| Crystal | Space group | Method | K_0 [GPa] |
|---|---|---|---|
| HfGe2SiO8 | Cmm2 | PET-MAD-S 1.6 (machine-learned potential) | 246 |